Calculated properties

At the ωB97M-V/C-PCM//B3LYP-D4 level, the aqueous oxidation of the Ge-Ge bond of Ge(OGeH3)2(GeH3)-GeH3 (a cluster model of germanium under its native oxide) by H2O2 (3 additional explicit water molecules, 1 M etchant, stepwise oxidation) (remark: this method missed its lab check; the change with temperature is unreliable; ωB97M-V's barriers for Ge and SiGe are far above those from measured etch rates) shows a log10 of the Eyring rate per bond in s⁻¹ (80 °C, 1 mol/L of etchant) of -7.8. According to r²SCAN-D4/SMD//B3LYP-D4, hydrolytic Si–O scission aided by NH₃(aq) in the Si(CH₃)(OH)₂-OSi(OH)₃ cluster representing a low-k SiCOH dielectric (3 extra explicit H2O, [etchant] = 1 M, associative pathway) (remark: this method missed its lab check; the change with temperature is unreliable) has a log10 of the Eyring rate per bond in s⁻¹ (80 °C, 1 mol/L of etchant) of 1.4. At the LC-ωPBE-D3(BJ)/SMD//B3LYP-D4 level, the aqueous oxidation of the Si-Ge bond of SiH2(OH)-GeH3 (a cluster model of SiGe) by peracetic acid with HF (3 further explicit waters, etchant at 1 mol/L, its parts already together, multistep oxidation) (remark: this method missed its lab check; the change with temperature is unreliable; ωB97M-V's barriers for Ge and SiGe are far above those from measured etch rates) shows a log10 of the Eyring rate per bond in s⁻¹ (80 °C, 1 mol/L of preassociated etchant) of -3.1. At the DLPNO-CCSD(T)/CBS//B3LYP-D4 plus ωB97M-V/SMD solvation level, Ti–N bond cleavage in TiF₃-NH₂ (a cluster model of an oxidized titanium nitride surface) by HCl in aqueous solution (extra explicit H2O: 3, etchant: 1 mol/L, preassociated, pathway: metal binds incoming ligand first) (remark: this method missed its lab check; the change with temperature is unreliable; the metal has fewer neighbors than in many solids, so may react far more easily than its film; the metal may hold too few waters; ωB97M-V's barriers on metals are below measured ones) shows a log10 of the Eyring rate per bond in s⁻¹ (80 °C, 1 mol/L of preassociated etchant) of 3.1. According to PBE0-D3(BJ)/SMD//B3LYP-D4, the cleavage of the Sn–O bond by HF in water for the Sn(OH)F₂-OSn(OH)₃ cluster model of SnO₂ (extra explicit waters: 3, etchant: 1 M, path: new group binds to the metal first) (remark: this method missed its lab check; the change with temperature is unreliable; the metal has fewer neighbors than in many solids, so may react far more easily than its film; the metal may hold too few waters; ωB97M-V's barriers on metals are below measured ones; forms with a further bridge, which can be much lower, were left out) has a log10 of the Eyring rate per bond in s⁻¹ (80 °C, 1 mol/L of etchant) of 4.0. At the ωB97M-V/C-PCM//B3LYP-D4 level, the aqueous cleavage of the Si-O bond of Si(NH2)3-OSiH3 (a cluster model of silicon oxynitride) by HO2⁻ (keeping its O-O bond) (3 extra explicit H2O, [etchant] = 1 M, associative pathway) (remark: this method missed its lab check; the change with temperature is unreliable; probably overstates the barrier, as another protonated group would leave first) shows a log10 of the Eyring rate per bond in s⁻¹ (80 °C, 1 mol/L of etchant) of 1.7. At the LC-ωPBE-D3(BJ)/SMD//B3LYP-D4 level, Ti–O bond cleavage in Ti(OH)F₂-OTi(OH)₃ (a cluster model of TiO₂) by F⁻ in aqueous solution (extra explicit waters: 3, etchant: 1 M, path: new group binds to the metal first) (remark: this method missed its lab check; the change with temperature is unreliable; the metal has fewer neighbors than in many solids, so may react far more easily than its film; the metal may hold too few waters; ωB97M-V's barriers on metals are below measured ones; forms with a further bridge, which can be much lower, were left out) shows a log10 of the Eyring rate per bond in s⁻¹ (80 °C, 1 mol/L of etchant) of 7.1. According to ωB97M-V/C-PCM//B3LYP-D4, the reaction of NH₂OH, via its O atom, with the HfO₂ cluster model Hf(OH)₃-OHf(OH)₃ that breaks the Hf–O bond in aqueous solution (extra explicit waters: 3, etchant: 1 M, path: new group binds to the metal first) (remark: this method missed its lab check; the change with temperature is unreliable; the metal has fewer neighbors than in many solids, so may react far more easily than its film; the metal may hold too few waters; ωB97M-V's barriers on metals are below measured ones; forms with a further bridge, which can be much lower, were left out) has a log10 of the Eyring rate per bond in s⁻¹ (80 °C, 1 mol/L of etchant) of 3.2. At the ωB97M-V/SMD//B3LYP-D4 level, hydrolytic cleavage of the aluminum–nitrogen bond of the AlN model compound Al(OH)₂(H₂O)-NHAl(OH)₂(H₂O) by H2O in an aqueous medium (microsolvated by 3 additional waters, hydrolysis in pure water) (remark: this method missed its lab check; the change with temperature is unreliable; the metal has fewer neighbors than in many solids, so may react far more easily than its film; the metal may hold too few waters; ωB97M-V's barriers on metals are below measured ones; forms with a further bridge, which can be much lower, were left out) shows a log10 of the Eyring rate per bond in s⁻¹ (80 °C, in pure water) of 4.4 and a log10 of the Eyring rate per bond in s⁻¹ (160 °C, in pure water) of 4.6. According to LC-ωPBE-D3(BJ)/SMD//B3LYP-D4, the aqueous cleavage of the Si-O bond of Si(OSiH3)(OH)2-OSiH3 (a cluster model of SiO2) by HF2⁻ (no further explicit waters, etchant at 1 mol/L, associative path) (remark: this method missed its lab check; the change with temperature is unreliable; with so few waters the barrier may be far off) has a log10 of the Eyring rate per bond in s⁻¹ (80 °C, 1 mol/L of etchant) of 5.5. At the ωB97M-V/C-PCM//B3LYP-D4 level, the aqueous oxidation of the Si-Si bond of SiF3-SiH2PH2 (a cluster model of phosphorus-doped silicon) by HO2⁻ (3 additional explicit water molecules, 1 M etchant, stepwise oxidation) (remark: this method missed its lab check; the change with temperature is unreliable) shows a log10 of the Eyring rate per bond in s⁻¹ (80 °C, 1 mol/L of etchant) of 7.1. At the r²SCAN-D4/SMD//B3LYP-D4 level, the aqueous cleavage of the Zr-O bond of Zr(OH)3-OZr(OH)3 (a cluster model of ZrO2) by acid hydrolysis with H3O⁺ (3 further explicit waters, etchant at 1 mol/L, hydrolysis) (remark: this method missed its lab check; the change with temperature is unreliable; the metal has fewer neighbors than in many solids, so may react far more easily than its film; the metal may hold too few waters; ωB97M-V's barriers on metals are below measured ones; forms with a further bridge, which can be much lower, were left out) shows a log10 of the Eyring rate per bond in s⁻¹ (80 °C, 1 mol/L of etchant) of 5.9 and a log10 of the Eyring rate per bond in s⁻¹ (160 °C, 1 mol/L of etchant) of 7.0. According to LC-ωPBE-D3(BJ)/SMD//B3LYP-D4, aqueous-phase Si–N bond cleavage by H2O in the silicon nitride model cluster Si(OH)₃-NHSiH₃ (no added explicit waters, c(etchant) = 1 mol dm⁻³, adduct-free direct pathway) (remark: this method missed its lab check; the change with temperature is unreliable; ωB97M-V's Si-N barriers are far below those from measured etch rates) has a log10 of the Eyring rate per bond in s⁻¹ (80 °C, in pure water) of -7.3 and a log10 of the Eyring rate per bond in s⁻¹ (160 °C, in pure water) of -4.3. According to DLPNO-CCSD(T)/CBS//B3LYP-D4 plus ωB97M-V/SMD solvation, the aqueous Si(OH)₃-H + H2O reaction (Si–H cleavage assisted by NH₃) (3 extra explicit H2O, [etchant] = 1 M, associative pathway) (remark: this method missed its lab check; the change with temperature is unreliable) has a log10 of the Eyring rate per bond in s⁻¹ (80 °C, 1 mol/L of etchant) of -2.2. According to ωB97M-V/C-PCM//B3LYP-D4, the aqueous cleavage of the Sc-O bond of ScF2(H2O)-OSc(OH)2(H2O) (a cluster model of Sc2O3) by HF (3 further explicit waters, etchant at 1 mol/L, a path on which the metal first binds the new group) (remark: this method missed its lab check; the change with temperature is unreliable; the metal has fewer neighbors than in many solids, so may react far more easily than its film; the metal may hold too few waters; ωB97M-V's barriers on metals are below measured ones; forms with a further bridge, which can be much lower, were left out) has a log10 of the Eyring rate per bond in s⁻¹ (80 °C, 1 mol/L of etchant) of 5.4. According to r²SCAN-D4/SMD//B3LYP-D4, the aqueous cleavage of the Si-N bond of Si(NH2)2(OH)-NHSiH3 (a cluster model of silicon nitride) by acid hydrolysis with H3O⁺ (4 further explicit waters, etchant at 1 mol/L, associative path) (remark: this method missed its lab check; the change with temperature is unreliable; probably overstates the barrier, as another protonated group would leave first; ωB97M-V's Si-N barriers are far below those from measured etch rates) has a log10 of the Eyring rate per bond in s⁻¹ (80 °C, 1 mol/L of etchant) of 5.0 and a log10 of the Eyring rate per bond in s⁻¹ (160 °C, 1 mol/L of etchant) of 6.3. At the LC-ωPBE-D3(BJ)/SMD//B3LYP-D4 level, the HF-assisted H₂O₂ oxidation of the Si-Si bond of the Si model cluster SiHF₂-SiH₃ in aqueous solution (3 additional explicit water molecules, 1 M preassociated etchant, stepwise oxidation) (remark: this method missed its lab check; the change with temperature is unreliable) shows a log10 of the Eyring rate per bond in s⁻¹ (80 °C, 1 mol/L of preassociated etchant) of 0.4. At the ωB97M-V/C-PCM//B3LYP-D4 level, the Ge-Ge bond oxidation by aqueous H₂O₂ in wet etching of germanium (modeled as a GeH₂(GeH₃)-GeH₃ cluster) (oxidation in a single concerted step, etchant 1 M, no additional explicit water) (remark: this method missed its lab check; the change with temperature is unreliable; a closed shell was kept, though an open one is lower; B3LYP-D4 and ωB97M-V disagree, so the saddle may be misplaced; probably too high, as this functional overestimates saddles with a long O-O bond; ωB97M-V's barriers for Ge and SiGe are far above those from measured etch rates) shows a log10 of the Eyring rate per bond in s⁻¹ (80 °C, 1 mol/L of etchant) of -16.8. At the ωB97M-V/C-PCM//B3LYP-D4 level, the H₃PO₄-promoted aqueous-phase hydrolysis of the Si-O linkage in the SiF₃-OSi(OH)F₂ cluster representing SiO₂ (3 extra explicit H2O, [etchant] = 1 M, associative pathway) (remark: this method missed its lab check; the change with temperature is unreliable; a lower path may exist) shows a log10 of the Eyring rate per bond in s⁻¹ (80 °C, 1 mol/L of etchant) of 4.7 and a log10 of the Eyring rate per bond in s⁻¹ (160 °C, 1 mol/L of etchant) of 4.2. At the ωB97M-V/C-PCM//B3LYP-D4 level, the aqueous oxidation of the Si-H bond of Si(SiH3)2(OH)-H (a cluster model of silicon) by H2O2 with NH3 (3 further explicit waters, etchant at 1 mol/L, its parts already together, multistep oxidation) (remark: this method missed its lab check; the change with temperature is unreliable) shows a log10 of the Eyring rate per bond in s⁻¹ (80 °C, 1 mol/L of preassociated etchant) of -4.1. According to PBE0-D3(BJ)/SMD//B3LYP-D4, Si-F scission by OH⁻ (aq., Si(SiH₃)₃-F cluster for post-halogen-etch Si) (6 extra explicit H2O, [etchant] = 1 M, associative pathway) (remark: this method missed its lab check; the change with temperature is unreliable) has a log10 of the Eyring rate per bond in s⁻¹ (80 °C, 1 mol/L of etchant) of 9.2. According to PBE0-D3(BJ)/SMD//B3LYP-D4, the cleavage of the Zr-O bond in ZrF₃-OSi(OH)₃ (a model cluster for Zr silicate) by aqueous HCl (extra explicit H2O: 3, etchant: 1 mol/L, preassociated, pathway: metal binds incoming ligand first) (remark: this method missed its lab check; the change with temperature is unreliable; the metal has fewer neighbors than in many solids, so may react far more easily than its film; the metal may hold too few waters; ωB97M-V's barriers on metals are below measured ones; forms with a further bridge, which can be much lower, were left out) has a log10 of the Eyring rate per bond in s⁻¹ (80 °C, 1 mol/L of preassociated etchant) of 6.0. At the r²SCAN-D4/SMD//B3LYP-D4 level, the aqueous cleavage of the Si-H bond of Si-H at a corner of a ten-atom cage cut from silicon and capped with H, as on a (111) face (a cluster model of silicon) by NH2O⁻ (3 extra explicit H2O, [etchant] = 1 M, associative pathway) (remark: this method missed its lab check; the change with temperature is unreliable) shows a log10 of the Eyring rate per bond in s⁻¹ (80 °C, 1 mol/L of etchant) of -3.2. According to r²SCAN-D4/SMD//B3LYP-D4, acidic Ti–N hydrolysis of TiF₃-NH₂ (oxidized Ti nitride surface cluster) with H₃O⁺(aq) (hydrolysis in 1 M etchant with 3 extra explicit solvent waters) (remark: this method missed its lab check; the change with temperature is unreliable; the metal has fewer neighbors than in many solids, so may react far more easily than its film; the metal may hold too few waters; ωB97M-V's barriers on metals are below measured ones) has a log10 of the Eyring rate per bond in s⁻¹ (80 °C, 1 mol/L of etchant) of 3.4 and a log10 of the Eyring rate per bond in s⁻¹ (160 °C, 1 mol/L of etchant) of 5.3.